Simulation summary

r2SCAN gives a (100) slab of InBa$_2$O$_3$Cl (P4/nmm) (6.3 Å film) a calculated smallest valence-to-conduction band gap at the same k-point of 2.102 eV.
HSE06 predicts that a (100) slab of Pd$_3$W (I4/mmm) (5.8 Å film) has an E$_{vac}$ − E$_F$ of 4.69 eV.
PBEsol predicts that AlZr$_4$ (I4/m) has an electronic density of states near the Fermi level (within about 0.2 eV) of 1.234 states/eV per atom, a shear modulus (VRH average) of 38.58 GPa, a VRH-averaged elastic modulus E of 102.6 GPa, an elastic stiffness coefficient c$_{11}$ of 137.9 GPa, an elastic stiffness coefficient c$_{12}$ of 84.16 GPa and an elastic stiffness coefficient c$_{13}$ of 84.57 GPa.
HSE06 predicts that N incorporated on the O sublattice (N$_\text{O}$) in a sheet of CdPb$_2$O$_2$I$_2$ (1 in 10) has a CBM depth below vacuum of 4.79 eV.
BEEF-vdW predicts that IrCoZn6 (Pmm2) has an electronic density of states near the Fermi level (within about 0.4 eV) of 0.433 states/eV per atom.
PBEsol predicts that Fe$_4$La$_4$Si$_5$Ge$_3$ (Cm) has a mean atomic volume of 17.8 Å^3/atom.
PBEsol+DMFT gives Co incorporated on the Cr sublattice (Co$_\text{Cr}$) in GaCr$_2$C MAX phase (1 in 16) a largest persistent d-electron local moment in the paramagnet of 0.417 μ_B and a largest instantaneous d-shell moment m$_{inst}$ of 1.956 μ_B.
PBEsol gives a neutral La vacancy defect (Vac$_\text{La}$) in Al$_3$Ni$_2$La (P6/mmm) (36-atom cell) an electronic density of states near the Fermi level (within about 0.4 eV) of 0.675 states/eV per atom.